Q: What does r2SCAN+rVV10 give for Na$_{3}$AuCl$_{6}$ (space group P2$_{1}$/c)?
A: The mean Bader charge (Na) is 0.89 e, the mean Bader charge (Au) is 0.85 e and the mean Bader charge (Cl) is -0.59 e.

Task: estimate the DFT-r2SCAN result for Sc$_{5}$RhAg$_{4}$ (space group P4/mmm).
Answer: mean Bader charge (Sc) 1.55 e, mean Bader charge (Rh) -1.83 e and mean Bader charge (Ag) -1.49 e

Q: What does DFT-r2SCAN give for La3Ni2Ga3 (space group C2/m)?
A: The mean Bader charge (La) is 1.27 e, the mean Bader charge (Ni) is -0.74 e and the mean Bader charge (Ga) is -0.77 e.

Q: What does r2SCAN+U+rVV10 give for RbKCo$_{2}$Br$_{6}$ (space group C2/c)?
A: The mean Bader charge (Rb) is 0.86 e, the mean Bader charge (K) is 0.83 e, the mean Bader charge (Co) is 1.10 e and the mean Bader charge (Br) is -0.65 e.

Q: What does r2SCAN+rVV10 give for MnTiTe$_{3}$ (space group R-3)?
A: The mean Bader charge (Mn) is 0.96 e, the mean Bader charge (Ti) is 1.50 e and the mean Bader charge (Te) is -0.82 e.

Q: What does DFT-r2SCAN give for PbPa$_{2}$O$_{6}$ (space group P-3m1)?
A: The mean Bader charge (Pb) is 1.48 e, the mean Bader charge (Pa) is 2.97 e and the mean Bader charge (O) is -1.24 e.

Task: estimate the DFT-r2SCAN result for CuCrZrS4 (space group Imma).
Answer: mean Bader charge (Cu) 0.62 e, mean Bader charge (Cr) 1.40 e, mean Bader charge (Zr) 2.18 e and mean Bader charge (S) -1.05 e

Task: estimate the r2SCAN+rVV10 result for PdGa$_{2}$Br$_{8}$ (space group C2/m).
Answer: mean Bader charge (Pd) 0.50 e, mean Bader charge (Ga) 1.39 e and mean Bader charge (Br) -0.41 e

Q: What does DFT-r2SCAN give for Au$_{4}$Sn$_{2}$GeBi (space group I4/mmm)?
A: The mean Bader charge (Au) is -0.66 e, the mean Bader charge (Sn) is 0.77 e, the mean Bader charge (Ge) is 0.48 e and the mean Bader charge (Bi) is 0.63 e.

Q: What does r2SCAN+rVV10 give for TlPuS$_{2}$ (space group R-3m)?
A: The mean Bader charge (Tl) is 0.59 e, the mean Bader charge (Pu) is 1.81 e and the mean Bader charge (S) is -1.20 e.

Task: estimate the r2SCAN+U result for Li$_{2}$CeYF$_{8}$ (space group I-4).
Answer: mean Bader charge (Li) 0.92 e, mean Bader charge (Ce) 2.36 e, mean Bader charge (Y) 2.41 e and mean Bader charge (F) -0.83 e

Q: What does DFT-r2SCAN give for Tl$_{2}$CrHf$_{2}$S$_{6}$ (space group C2/m)?
A: The mean Bader charge (Tl) is 0.66 e, the mean Bader charge (Cr) is 1.28 e, the mean Bader charge (Hf) is 2.24 e and the mean Bader charge (S) is -1.18 e.

Task: estimate the DFT-r2SCAN result for CoAu$_{3}$Sn$_{6}$ (space group P2$_{1}$/c).
Answer: mean Bader charge (Co) -0.30 e, mean Bader charge (Au) -0.84 e and mean Bader charge (Sn) 0.47 e

Q: What does DFT-r2SCAN give for TbHg$_{3}$ (space group P6$_{3}$/mmc)?
A: The mean Bader charge (Tb) is 1.63 e and the mean Bader charge (Hg) is -0.54 e.

Q: What does DFT-r2SCAN give for Ba$_{2}$Mg$_{12}$In$_{5}$ (space group R-3m)?
A: The mean Bader charge (Ba) is 1.07 e, the mean Bader charge (Mg) is 0.78 e and the mean Bader charge (In) is -2.30 e.

Q: What does DFT-r2SCAN give for Y3Co2Ag (space group P4/mmm)?
A: The mean Bader charge (Y) is 1.46 e, the mean Bader charge (Co) is -1.54 e and the mean Bader charge (Ag) is -1.30 e.